Calculations on H3PO4-induced scission of the Si–O linkage of Si(OH)3-OH in the aqueous phase (3 further explicit waters, etchant at 1 mol/L, associative path) with DLPNO-CCSD(T)/CBS//B3LYP-D4 plus ωB97M-V/SMD solvation (remark: this method missed its lab check) yield a ΔGPC relative to isolated reactants (T = 25 °C) of 17.6 kJ mol⁻¹. Calculations on the etch step (*Si)SiCl3 + HF(g) + H2O(g) → *SiH + H2O(g) + SiCl3F(g) (HF breaking the last Si-Si back bond, with H2O as the proton's relay) on Si(111) with one H on each top Si atom (1.15 nm² cell) with rev-vdW-DF2//r2SCAN+rVV10 (remark: not checked against measurements) yield a co-adsorption energy of both molecules before reaction (negative if bound) of -0.72 eV, an E_rxn, isolated reactants to isolated products of -0.86 eV, an energy of reaction from the isolated reactants to the adsorbed products, without desorption of -1.24 eV and an E_des,total (both gaseous products) of 0.37 eV. Calculations on a ferroelectric Pca2_1 HfO2(001) film sandwiched between Hf(0001) electrodes under short-circuit conditions (8 cation planes thick, hcp Hf strained to fit the film, abrupt single-domain model, polarization counted from cubic fluorite) with LDA on r2SCAN+rVV10 geometries (remark: the same calculation in HSE06 missed its lab check; the electrode is strained by up to 5.6%) yield an electron Schottky barrier height with polarization pointing away from the interface of 0.97 eV, an n-type Schottky barrier with polarisation pointing towards the interface of 1.39 eV, a Φp (P pointing away from the interface) of 3.35 eV and a Φp (P pointing toward the interface) of 2.94 eV. With RPBE, we obtain for transgranular (lattice) diffusion of O in fcc Al (remark: the same calculation in r2SCAN missed its lab check) a ΔE_sub of O relative to the most stable O state there of 0.50 eV and an E(O_i) − E(most stable O state there) of 0.00 eV. With PBEsol ΔSCF on r2SCAN geometries, we obtain for F on O's site next to Ge on Al's site in alpha-Al2O3 (space group R-3c) (charge 0, atom: F with 3 Al at 1.79 to 2.08 Å, 1 O at 2.26 Å and 1 Ge at 2.33 Å, part of the defect) (remark: such values missed their lab check, which had only other elements) a ΔEB(F 1s) relative to F_O (q = +1) of -1.20 eV. Calculations on a P interstitial (P(i)) in 4H-CSi (4H polytype, charge +1, no free-carrier scattering, averaged over directions) with PBEsol (partly with r2SCAN force constants) + T-matrix and Boltzmann transport (remark: the same calculation in r2SCAN missed its lab check on dopants that give free carriers; the defect's scattering is probably a little low; from a small supercell, whose images affect the defect strongly) yield a defect density required to reduce the lattice thermal conductivity by 10% at 300 K of 2e+18 cm^-3 and a defect density required to reduce the lattice thermal conductivity by 50% at 300 K of 3.4e+19 cm^-3. With RPBE//r2SCAN+rVV10, we obtain for the reaction Si(nPr)(OMe)3 → C6H15O3Si* + H* (by C-H scission; Si(nPr)(OMe)3 = trimethoxy(propyl)silane) on bare W(110) surface (1.13 nm² cell) (remark: r2SCAN+rVV10 missed its lab check on barriers; the adsorbed molecule has a nearly broken bond) an activation barrier relative to the adsorbed state of 0.52 eV. Calculations on the gas-phase reaction Al(CH3)3 + cyclo[OSiH2OSiH2OSiH2] → Al(OSiH2OSiH2OSiH2CH3)(CH3)2 (second reactant: a molecular model of a siloxane ring of three Si; surface modeled: silica) with transition-state theory with Eckart tunneling on PW6B95-D3(BJ)//ωB97X-D3(BJ) (remark: not checked against measurements) yield a log₁₀ of the rate coefficient in cm³ molecule⁻¹ s⁻¹ at 100 °C in the high-pressure limit of -18.2, a log₁₀ of the rate coefficient in cm³ molecule⁻¹ s⁻¹ at 200 °C in the high-pressure limit of -17.5, a log₁₀ of the rate coefficient in cm³ molecule⁻¹ s⁻¹ at 300 °C in the high-pressure limit of -17.0 and a log₁₀ of the rate coefficient in cm³ molecule⁻¹ s⁻¹ at 400 °C in the high-pressure limit of -16.5. With PBE0-D3(BJ)//ωB97X-D3(BJ), we obtain for the gas-phase dissociative ionization e⁻ + toluene → C7H7⁺ (SMILES Cc1[c]cccc1) + H + 2 e⁻ a thermodynamic threshold energy at 0 K of 12.62 eV. With B2GP-PLYP-D3(BJ)//ωB97X-D3(BJ), we obtain for gaseous CF3OO⁺ (triplet, in loosely held pieces, cation of: trifluoromethylperoxyl radical) (remark: the singlet is spin-contaminated, so the true gap is probably about twice this) an Eel(S = 0) − Eel(S = 1) of 0.48 eV. With transition-state theory on optB88-vdW//r2SCAN+rVV10, we obtain for the reaction [C5H7O2]* + Ru(dmpd)2 → dmpd* + [C5H7O2]Ru(dmpd) (Ru(dmpd)2 = bis(2,4-dimethylpentadienyl)ruthenium) at a full inhibitor layer of acetylacetone (enol) (bound by Hacac + NH2* → C5H7O2* + NH3; 3.4 per nm²) on amorphous Si3N4 with 4.3×10¹⁴ cm⁻² NH2 and 4.3×10¹⁴ cm⁻² NH (1.16 nm² cell, gas at 10 Pa) (remark: not checked against measurements; from a constrained structure, not a true saddle; its edge-sharing tetrahedra may be unusually reactive; one patch of a glass that a learned potential made; the slab has a lower form; with estimated vibrations) an Arrhenius activation energy Ea with the adsorbed state as initial state, T = 250 °C of 7.75 eV, a log10 of the surface reaction rate constant relative to the adsorbed state, k in s⁻¹, T = 250 °C of -61.7 and a base-10 logarithm of the reactive sticking coefficient, 250 °C of -73.0. Calculations on a Σ9 (114)[1-10] symmetric tilt bicrystal of bcc Mo with interstitial B at the grain boundary (one B atom per 0.21 nm² of boundary, pulled along its normal at 0 K with the lateral lattice held, 36-site bicrystal 4.5 Å across at its narrowest with boundaries 14 Å apart, strain counted from the clean bicrystal's length, tension positive) with RPBE yield a tensile stress at 0% strain of -5.5 GPa, a tensile stress at 3% strain of 6.0 GPa, a tensile stress at 6% strain of 15.3 GPa, a tensile stress at 9% strain of 22.6 GPa, a tensile stress at 12% strain of 28.0 GPa and a tensile stress at 15% strain of 31.8 GPa. Calculations on an O atom (bonded to 1 In and 2 Ga; to 1 In, 2 Ga and 1 Zn without the defect; 3.84 Å from the defect) at interstitial H (charge -1; as a hydroxyl; nearest metals Ga at 2.5 Å, In at 2.5 Å, Ga at 2.6 Å, Ga at 3.0 Å and Ga at 3.0 Å) in a-In–Ga–Zn–O with cation ratio In:Ga:Zn = 2:3:1 with DFT-r2SCAN (remark: such values missed their lab check; a learned potential made the glass; it may ionize in a larger cell; metals trap two of the electrons, and in HSE06 such forms are almost never as stable as charge +1) yield an oxygen-17 quadrupolar coupling C_Q of 4.35 MHz and an asymmetry parameter η of the electric field gradient tensor of 0.77. With DFT-r2SCAN, we obtain for Sn on Si's site next to interstitial H in alpha-quartz SiO2 (space group P3221) (charge +1, C1 symmetry) a H–O bond length at the defect of 0.991 Å, a H...O separation between the hydrogen of the defect and the closest acceptor it points towards of 2.008 Å and a net integrated spin magnetization of 0 μ_B. Calculations on Cl in place of one Ni atom 3.3 Å below the Ni/Si-terminated NiSi(010) surface (axes b < a < c) with RPBE on rescaled rev-vdW-DF2 geometries (remark: the same calculation in rev-vdW-DF2 missed its lab check on pure metals; metastable, as a structure with a displaced host atom lies lower) yield an energy to replace nickel with chlorine, using ferromagnetic solid nickel and gas-phase HCl minus ½ H2 as reservoirs of 5.34 eV and an energy of segregation from the corresponding site 5.0 Å deep to this site (negative if favorable) of -0.29 eV. With PBE0-D3(BJ), we obtain for the gas-phase reaction ZnH(NEtMe) → ZnH2 + MeN=CHMe (remark: not checked against measurements) a one-step activation enthalpy at 298 K of 160.9 kJ mol⁻¹ and a STS − S_reactants at 298 K and 1 bar, single step of 1 J/(mol K). With transition-state theory on rev-vdW-DF2 with r2SCAN+rVV10's prefactor, we obtain for a graphene-supported single Ge adatom (remark: the same calculation in r2SCAN+rVV10 missed its lab check on barriers; only a scale, as the barrier is under 3 kT) a hop frequency per pathway in the easiest direction at 25 °C of 4.1e+11 s⁻¹, a hop frequency per pathway in the easiest direction at 100 °C of 4.3e+11 s⁻¹, a hop frequency per pathway in the easiest direction at 250 °C of 4.7e+11 s⁻¹ and a hop frequency per pathway in the easiest direction at 400 °C of 4.8e+11 s⁻¹. With transition-state theory on HSE06-D3(BJ)//r2SCAN+rVV10, we obtain for MoCl5 adsorbed on a full inhibitor layer of bis(dimethylamino)dimethylsilane (bound by SiMe2(NMe2)2 + H* → SiC4H12N* + C2H7N; 2.3 per nm²) on hydroxylated m-ZrO2(-111) slab carrying 4.5 bridging OH per nm² (1.33 nm² cell) (remark: not checked against measurements; the reference layer relaxed to a lower form; with estimated vibrations) a lg(k_des/s⁻¹), molecular desorption, T = 250 °C of 12.9. With DFT (LDA), we obtain for Ruddlesden-Popper Ba3Ti2O7 ((001) film at +2% biaxial strain, space group Fmm2, the ideal Ruddlesden-Popper cell's axes a ≤ b, single domain at 0 K and fixed strain) (remark: the same calculation in r2SCAN+rVV10 missed its lab check; the cell is polar, so this may be a frozen ferroelectric's response) a minimum eigenvalue of the total (electronic + ionic) dielectric tensor of 23.2, a second-largest eigenvalue of the total (electronic + ionic) dielectric tensor of 33.6 and a static dielectric constant κ along the highest-permittivity principal axis of 53.9. With rev-vdW-DF2, we obtain for CH3C adsorbed on Rh(211) an adsorbate net charge from Bader charge analysis of -0.21 e, a work-function difference between the surface with and without the adsorbate, one adsorbate per 1.07 nm² of -0.37 eV and a largest harmonic frequency of the adsorbed species of 2983 cm^-1. Calculations on the gas-phase reaction XeF2 → XeF + F with r2SCAN-D4//PBE0-D3(BJ) (remark: not checked against measurements) yield a bond strength as the dissociation enthalpy at T = 298 K of 242.7 kJ mol⁻¹. With a collision-limit estimate on ωB97M(2)//PBE0-D3(BJ), we obtain for the gas-phase reaction InMe(OMe)2 → InMe(OMe) + OMe (remark: not checked against measurements) a maximum possible log10 k∞ at 200 °C, k∞ in s⁻¹ of -15.0, a maximum possible log10 k∞ at 300 °C, k∞ in s⁻¹ of -9.1 and a maximum possible log10 k∞ at 400 °C, k∞ in s⁻¹ of -5.0. With DD-r2SCAN, we obtain for a P dopant on a Si site (P(Si)) in sinoite (N2OSi2) (in its lowest form at each charge) (remark: not checked against measurements) a (+/−) transition level above the valence band of 5.68 eV, a pressure coefficient of the (+1/-1) transition level relative to the valence band maximum of 46 meV/GPa and a pressure derivative of the (+1/-1) level depth below the conduction-band minimum of 17 meV/GPa. Calculations on a freestanding (001)-oriented rutile TiO2 (P42/mnm) film 10 cation layers thick (2×2 cell, with 2 H2O taken up on each face per 84 Å² cell) with one-shot HSE06 on r2SCAN+rVV10 orbitals and geometries (remark: not checked against measurements; sensitive to the arrangement of H; the k-mesh can miss a band edge) yield an ionisation potential averaged over the two faces of 7.92 eV. Calculations on the reaction O2* → 2 O* on Si-terminated NbSi2(10-12) with harmonic transition-state theory on RPBE//rev-vdW-DF2 (remark: the surface itself rearranges; it probably has a faster way to split; no saddle, as the path falls straight to the products) yield a log10 of the backward rate constant in site⁻¹ s⁻¹ at 300 °C and unit coverages of -28.4. Calculations on the gas-phase ligand exchange Co(CH2CHCH2)(CO)3 + SiH2Cl2 → CoH(CO)3 + SiHCl2CH2CHCH2 with ωB97M-V//ωB97X-D3(BJ) yield an Eckart tunnelling factor κ at 100 °C for the highest TS of 1, an Eckart tunnelling factor κ at 200 °C for the highest TS of 1, an Eckart tunnelling factor κ at 300 °C for the highest TS of 1 and an Eckart tunnelling factor κ at 400 °C for the highest TS of 1. Calculations on single Li atom on freestanding 1H-MoTe2 monolayer with one Te vacancy in the top Te layer with RPBE on r2SCAN+rVV10 geometries (remark: not checked against measurements) yield a penetration barrier from above, relative to the landing site of 2.50 eV and a bottom-to-top penetration barrier (Eb) from the as-landed adsorbed state of 1.82 eV. Calculations on wurtzite GaN containing 33.3 at.% gadolinium relative to total cations ((0001) film at -1% biaxial strain, one quasi-random Ga32Gd16N48 cell) with DFT-r2SCAN (remark: not checked against measurements) yield a thickness coupling coefficient kt² of 4.9 %. With RPBE + Boltzmann transport, we obtain for CaPd5 (space group P6/mmm) (remark: the same calculation in r2SCAN missed its lab check) an electrical resistivity due to phonon scattering at 295 K, current along a of 23.5 uOhm cm, an electron-phonon resistivity at 295 K along [001] of 17.5 uOhm cm and an orientationally averaged phonon-limited resistivity at 295 K of 21.1 uOhm cm. Calculations on the reaction RuCl2(CO)3* + AlH3* → RuCl(CO)3* + AlH3Cl* on Al-terminated RuAl(100) with rev-vdW-DF2 (remark: this method puts whole depositions too far uphill) yield a reaction energy E_rxn, non-interacting separate adsorbates of -1.17 eV. Calculations on the gas-phase reaction Hf(CH3O)3Cp + cyclo[NHSiH2NHSiH2] → Hf(cyclo[NSiH2NHSiH2])(CH3O)2Cp + CH3OH (second reactant: a molecular model of a silazane ring of two Si; surface modeled: silicon nitride) with PBE0-D3(BJ)//ωB97X-D3(BJ) (remark: not checked against measurements; the saddle lies below the separated products; a structure keeps a stray imaginary mode) yield an enthalpy of activation at 298 K (singlet pathway, from separated reactants) of 30.3 kJ mol⁻¹. Calculations on a recoiling Si atom in SiGe (space group F-43m) (bonded to 4 Ge, 144-atom cell at 0 K, kicked along [-1 1 0.2], 43° from pointing at a bonded neighbour, on a line that passes 0.5 Å from the Si atom 3.9 Å ahead, one trajectory after a recoil of 11.9 eV) with r2SCAN molecular dynamics yield an E_pot(t = 415.93 fs) − E_pot(perfect crystal) of 9.13 eV and an E_pot(t = 619.63 fs) − E_pot(perfect crystal) of 8.91 eV.